Calculated properties

1. D03-ordered triiron aluminide, +2% biaxial strain in the (111) plane: SCAN+rVV10 (remark: doubtful) elastic strain energy 7.878 meV/atom, mean biaxial stress (tension positive) 5.613 GPa
2. titanium platinum phosphide TiPt₅P (space group P4/mmm), +3% biaxial strain in the (001) plane: DFT (r2SCAN) (remark: doubtful) elastic strain energy 25.24 meV/atom
3. intermetallic NaCa₂Ga₄ (space group Immm), -0.75% biaxial strain in the (100) plane: MACE-MPA-0 (machine-learned potential) (remark: doubtful: it relaxed to a cell whose proportions differ from the given one's by over 8%) elastic strain energy 0.503 meV/atom, mean biaxial stress (tension positive) -0.451 GPa
4. chalcopyrite copper aluminum ditelluride, +1.6% uniaxial strain along [100]: PET-OMat-S (machine-learned potential) elastic strain energy 0.822 meV/atom, stress along the uniaxial loading direction (positive for tension) 0.606 GPa
5. In3Al2Sb2As3 (space group Imm2), +3% biaxial strain in the (010) plane, other dimensions held: DFT (r2SCAN) elastic strain energy 20.41 meV/atom, mean biaxial stress (tension positive) 3.588 GPa
6. ordered Mg₀.₂Cd₀.₄Zn₀.₄O (space group I4̄m2), +1.6% biaxial strain in the (001) plane: MACE-MPA-0 (machine-learned potential) elastic strain energy 1.665 meV/atom, mean biaxial stress (tension positive) 1.162 GPa
7. Sc3CoPt2 (space group P4/mmm), -0.75% biaxial strain in the (001) plane: CHGNet 0.3.0 (machine-learned potential) elastic strain energy 0.032 meV/atom, mean biaxial stress (tension positive) 0.022 GPa
8. Al5B2P2As5 (space group R3m), +1% biaxial strain in the (0001) plane: DFT-PBEsol elastic strain energy 2.043 meV/atom, mean biaxial stress (tension positive) 1.664 GPa
9. intermetallic Mg₅PdIn₂ (space group I4/mmm), +1% biaxial strain in the (001) plane: CHGNet 0.3.0 (machine-learned potential) elastic strain energy 0.232 meV/atom, mean biaxial stress (tension positive) 0.178 GPa
10. intermetallic MnPd₄ (space group P1̄), +1% uniaxial strain along [010]: PET-OMat-S (machine-learned potential) elastic strain energy 0.581 meV/atom, stress along the uniaxial loading direction (positive for tension) 1.238 GPa
11. Ni6CuGe (space group P-6m2), +2% uniaxial strain along [1-100]: MACE-MPA-0 (machine-learned potential) elastic strain energy 2.464 meV/atom, stress along the uniaxial loading direction (positive for tension) 3.522 GPa
12. intermetallic Sr₅Ag (space group P4/mmm), +2% biaxial strain in the (100) plane: hybrid DFT (HSE06) (remark: doubtful) elastic strain energy 4.016 meV/atom
13. calcium manganese antimonide CaMnSb₂ (space group P4/nmm), -1.5% biaxial strain in the (001) plane: SevenNet-l3i5 (machine-learned potential) elastic strain energy 2.695 meV/atom, mean biaxial stress (tension positive) -1.170 GPa
14. silver indium fluoride AgIn₂F₇ (space group R3̄m), -1.5% uniaxial strain along [0001]: DFT-PBEsol elastic strain energy 1.087 meV/atom, stress along the uniaxial loading direction (positive for tension) -1.677 GPa
15. Pb5CdSeTe5 (space group P3m1), -2.4% biaxial strain in the (0001) plane: GFN1-xTB (tight binding) elastic strain energy 6.710 meV/atom, mean biaxial stress (tension positive) -1.576 GPa
16. lutetium (space group P6₃/mmc), -1.5% uniaxial strain along [11-20]: SevenNet-l3i5 (machine-learned potential) elastic strain energy 0.815 meV/atom, stress along the uniaxial loading direction (positive for tension) -0.601 GPa